Calculations on the reaction O-H* + O-TaCl4* → (O)2TaCl3* + HCl (later ligand exchange; following O-H* + TaCl5 → O-TaCl4* + HCl; the grafted Ta is bonded to one O and one OH of the surface) on amorphous SiO2 with an areal OH density of 4.1 groups/nm² (1.45 nm² surface cell) with transition-state theory on ωB97M-V//r2SCAN+rVV10 (remark: r2SCAN+rVV10 missed its lab check on barriers; a higher saddle may lie on the way; one patch of a glass that a learned potential made; the products lie above the transition state; the saddle may be that of another motion) yield a log10 of the rate constant of crossing the barrier in s⁻¹ (100 °C) of 7.3, a log10 of the rate constant of crossing the barrier in s⁻¹ (200 °C) of 8.4, a log10 of the rate constant of crossing the barrier in s⁻¹ (300 °C) of 9.2 and a log10 of the rate constant of crossing the barrier in s⁻¹ (400 °C) of 9.7.

Calculations on an O atom (bonded to 1 In and 3 Zn at 1.87 to 2.18 Å) in amorphous InGaZnO4 (melt-quench model no. 4, without defects) with r2SCAN (remark: such values missed their lab check; a learned potential made the glass; the sign means little, as η is near 1) yield a quadrupole coupling C_Q of ¹⁷O of -2.34 MHz and a field-gradient asymmetry η of 0.90.